Simulation summary

With r²SCAN, we obtain for CuAl₂AsSe₂ (I-4m2, tetragonal) a refractive indices for light polarised (across c) of 2.695 and a refractive indices for light polarised (along c) of 2.743. Calculations on Mg₂TeS (R3m, rhombohedral) with r²SCAN yield a refractive indices for light polarised (across c) of 2.129 and a refractive indices for light polarised (along c) of 2.108.